{"compound": "ordered InP0.5Sb0.5", "space_group": "No. 156", "system": "(11-20) facet, film thickness 4.4 Å", "method": "PET-OMat-S+D3(BJ) (machine-learned potential)", "surface energy [J/m2]": 0.48}
{"compound": "GaInSc2O6", "space_group": "No. 146", "system": "Cd atom occupying a Ga lattice site (Cd(Ga)), substituted fraction x = 1/4", "method": "PBE0", "calculated widest gap near the Fermi level [eV]": 4.207, "calculated gap between filled and empty levels [eV]": 0.000, "net spin moment of the cell [μB]": 1, "largest spin moment on one atom [μB]": 0.137}